| Crystal | Symmetry | Functional | Bulk-to-shear modulus ratio | Compressional wave velocity [km/s] | Sound velocity vT (shear mode) [km/s] | Debye sound velocity vD [km/s] | Debye temperature [K] | Minimum lattice thermal conductivity κ_min [W/(m K)] |
|---|---|---|---|---|---|---|---|---|
| CaMn(SO4)2 | C2/m | r2SCAN+U | 1.79 | 5.76 | 3.26 | 3.63 | 460 | 1.2 |
| CsYTe2 | R-3m | r2SCAN+rVV10 | 1.70 | 3.30 | 1.89 | 2.10 | 185 | 0.34 |